CuMn4GaSe8 [I-4m2, tetragonal]; PBEsol+DMFT; largest lasting magnetic moment of any d shell in the paramagnetic regime 3.692 μ_B; largest unscreened (instantaneous) d-shell local moment 3.854 μ_B
Li14Mn2O9 [P-3]; PBEsol+DMFT; largest lasting magnetic moment of any d shell in the paramagnetic regime 4.756 μ_B; largest unscreened (instantaneous) d-shell local moment 4.781 μ_B
Sc2ZrN3 [P-3m1], Ti substituting for Zr, 1 in 4; PBEsol+DMFT; largest lasting magnetic moment of any d shell in the paramagnetic regime 0.089 μ_B; largest unscreened (instantaneous) d-shell local moment 1.370 μ_B
WMnRu2 [Fm-3m, cubic], hafnium substituting for tungsten, 1 of 8 replaced; PBEsol+DMFT; largest lasting magnetic moment of any d shell in the paramagnetic regime 3.746 μ_B; largest unscreened (instantaneous) d-shell local moment 3.881 μ_B
Sc3Fe4Ge2Si2 [Immm, orthorhombic], neutral scandium vacancy (6-fold site), calculated in a cell of 33 atoms; PBEsol+DMFT (remark: not the ground state); largest lasting magnetic moment of any d shell in the paramagnetic regime 1.220 μ_B; largest unscreened (instantaneous) d-shell local moment 2.057 μ_B
full-Heusler MnPd2Sn, gallium substituting for tin, 1 of 8 replaced; PBEsol+DMFT; largest lasting magnetic moment of any d shell in the paramagnetic regime 3.950 μ_B; largest unscreened (instantaneous) d-shell local moment 4.027 μ_B
HfPtNi4 [F-43m, cubic], copper substituting for platinum, 1 of 4 replaced; PBEsol+DMFT; largest lasting magnetic moment of any d shell in the paramagnetic regime 0.141 μ_B; largest unscreened (instantaneous) d-shell local moment 1.024 μ_B
FeBi2O6 [P4_2/mnm, tetragonal], arsenic substituting for bismuth, 1 of 8 replaced; PBEsol+DMFT; largest lasting magnetic moment of any d shell in the paramagnetic regime 4.627 μ_B; largest unscreened (instantaneous) d-shell local moment 4.668 μ_B
Mn2FeAl3 (110) surface [P4/mmm, tetragonal], 4.0 Å thick film; PBEsol+DMFT; largest lasting magnetic moment of any d shell in the paramagnetic regime 3.095 μ_B; largest unscreened (instantaneous) d-shell local moment 3.330 μ_B
PdCoGe [P-62m, hexagonal]; PBEsol+DMFT (remark: not the ground state); largest lasting magnetic moment of any d shell in the paramagnetic regime 0.895 μ_B; largest unscreened (instantaneous) d-shell local moment 1.584 μ_B
Cs2LiCrBr6 (10-10) surface [P-3m1, trigonal], 19.3 Å thick film; PBEsol+DMFT; largest lasting magnetic moment of any d shell in the paramagnetic regime 3.163 μ_B; largest unscreened (instantaneous) d-shell local moment 3.333 μ_B
TaCo3 [I4/mmm, tetragonal], molybdenum substituting for tantalum, doped with 12.5% molybdenum; PBEsol+DMFT; largest lasting magnetic moment of any d shell in the paramagnetic regime 0.450 μ_B; largest unscreened (instantaneous) d-shell local moment 1.753 μ_B
MnHgSe2 [P6_3/mmc, hexagonal]; PBEsol+DMFT; largest lasting magnetic moment of any d shell in the paramagnetic regime 3.127 μ_B; largest unscreened (instantaneous) d-shell local moment 3.369 μ_B
Ti3TaIn2 [P-3m1], (10-10) surface, 12.1 Å film; PBEsol+DMFT; largest lasting magnetic moment of any d shell in the paramagnetic regime 0.346 μ_B; largest unscreened (instantaneous) d-shell local moment 1.701 μ_B; effective mass enhancement 1.207
CrRu2Co [P4/mmm], neutral Co vacancy, 32-atom cell; PBEsol+DMFT; largest lasting magnetic moment of any d shell in the paramagnetic regime 0.724 μ_B; largest unscreened (instantaneous) d-shell local moment 2.242 μ_B
Sc2Pd4ZnIn [R-3m], Mg substituting for Sc, 1 in 8; PBEsol+DMFT; largest lasting magnetic moment of any d shell in the paramagnetic regime 0.016 μ_B; largest unscreened (instantaneous) d-shell local moment 0.692 μ_B
copper germanate (010) surface [P2_1/c, monoclinic], 13.5 Å thick film; PBEsol+DMFT; largest lasting magnetic moment of any d shell in the paramagnetic regime 0.876 μ_B; largest unscreened (instantaneous) d-shell local moment 0.950 μ_B
Fe3Pt [Pm-3n, cubic], neutral iron-on-platinum antisite, calculated in a cell of 32 atoms; PBEsol+DMFT; largest lasting magnetic moment of any d shell in the paramagnetic regime 2.444 μ_B; largest unscreened (instantaneous) d-shell local moment 2.720 μ_B
C15 NbCo2, antimony substituting for cobalt, doped with 6.25% antimony; PBEsol+DMFT; largest lasting magnetic moment of any d shell in the paramagnetic regime 0.262 μ_B; largest unscreened (instantaneous) d-shell local moment 1.754 μ_B
ZrPdIn2 (001) surface [Cmcm, orthorhombic], 3.5 Å thick film; PBEsol+DMFT; largest lasting magnetic moment of any d shell in the paramagnetic regime 0.019 μ_B; largest unscreened (instantaneous) d-shell local moment 0.765 μ_B; effective mass enhancement 1.003
La2CrAl3 (10-10) surface [P6_3/mmc, hexagonal], 4.9 Å thick film; PBEsol+DMFT; largest lasting magnetic moment of any d shell in the paramagnetic regime 4.008 μ_B; largest unscreened (instantaneous) d-shell local moment 4.153 μ_B
CuSbSe [P213], Mn substituting for Cu, 12.5% Mn; PBEsol+DMFT; largest lasting magnetic moment of any d shell in the paramagnetic regime 2.294 μ_B; largest unscreened (instantaneous) d-shell local moment 2.783 μ_B
Mn2CoB2 [Cmmm]; PBEsol+DMFT; largest lasting magnetic moment of any d shell in the paramagnetic regime 1.738 μ_B; largest unscreened (instantaneous) d-shell local moment 2.517 μ_B
VB2F8 [C2/m, monoclinic], neutral native boron interstitial, calculated in a cell of 33 atoms; PBEsol+DMFT; largest lasting magnetic moment of any d shell in the paramagnetic regime 3.676 μ_B; largest unscreened (instantaneous) d-shell local moment 3.722 μ_B